First-principles data

Calculations on Pt on Si's site in 3C-SiC in F-43m (3C polytype, charge +1, spin 1/2, about C1 symmetry, nucleus: C with 3 Si at 1.86 to 1.89 Å and 1 Pt at 2.03 Å, 2.03 Å from the atom with the most spin) with hybrid DFT (HSE06) yield a smallest-magnitude principal value of the ¹³C hyperfine tensor of 9.48 MHz, a principal ¹³C hyperfine coupling constant of intermediate magnitude of 10.3 MHz, a largest-magnitude principal value of the ¹³C hyperfine tensor of 77.8 MHz and a core contribution to A_iso(¹³C) of -25.7 MHz. With hybrid DFT (HSE06), we obtain for substitutional Pd (Pd_C) in C in Fd-3m (charge +1, spin 1/2, about C3v symmetry, nucleus: C with 4 C at 1.49 to 1.56 Å and 1 Pd at 2.51 Å, 1.49 Å from the atom with the most spin, mean of 3 alike) a smallest-magnitude principal value of the ¹³C hyperfine tensor of -18.5 MHz, a principal ¹³C hyperfine coupling constant of intermediate magnitude of -20.8 MHz, a largest-magnitude principal value of the ¹³C hyperfine tensor of -22.3 MHz and a core contribution to A_iso(¹³C) of 2.18 MHz.